At the PBE level, PbGe [F-43m, cubic] shows a density of states within about 0.2 eV of the Fermi level of 0.196 states/eV per atom and a mean Fermi velocity of 7.948 10⁵ m/s.

At the PBE level, Ag5CuSn2 [Pm, monoclinic] (+0.8% (001) biaxial strain) shows a density of states within about 0.2 eV of the Fermi level of 0.282 states/eV per atom.

At the vdW-DF-C09 level, HfAuGa [P-6m2, hexagonal] (+4.5% biaxial (0001) strain at constant perpendicular cell length) shows a density of states within about 0.2 eV of the Fermi level of 0.497 states/eV per atom, an energy relative to the unstrained cell of 76.97 meV/atom and a mean in-plane stress, positive in tension of 13.47 GPa.

At the MS2 level, WZrS3Se [P3m1, trigonal] (pressurized to 4 GPa) shows a density of states within about 0.2 eV of the Fermi level of 0.265 states/eV per atom.

At the vdW-DF-C09 level, AuPd3In4 [P3m1, trigonal] shows a density of states within about 0.2 eV of the Fermi level of 0.357 states/eV per atom.

According to PBEsol, Pt2Pd2GeSi3 [Pm, monoclinic] (-2.25% strain applied along the [010] axis) has a density of states within about 0.2 eV of the Fermi level of 0.288 states/eV per atom, an energy relative to the unstrained cell of 2.121 meV/atom and a uniaxial stress, positive in tension of -1.960 GPa.

At the PBE level, L10 NiCu [P4/mmm] (remark: doubtful) shows a density of states within about 0.2 eV of the Fermi level of 1.083 states/eV per atom.

According to rSCAN, La2CoAlO6 [P4/mmm, tetragonal] (+2% biaxial (100) strain at constant perpendicular cell length) (remark: doubtful) has a density of states within about 0.2 eV of the Fermi level of 0.187 states/eV per atom and a spin polarisation near the Fermi level of 59.35 %.